DFT results

crystal; space group; functional; result
Al₂Zn₃Sb₂Te₃; #1; HSE06; calculated E_g (direct) 2.10 eV
Zn₂MgN₂; #164; HSE06; "calculated E_g (direct) 1.46 eV; density 5.56 g cm⁻³"
TlCuHfSe3; Cmcm; HSE06; "calculated E_g (direct) 1.34 eV; density 7.83 g cm⁻³; energy relative to the most stable decomposition products -11 meV/atom"
TaOCl₂; #12; HSE06; "calculated E_g (direct) 1.97 eV; density 4.82 g cm⁻³"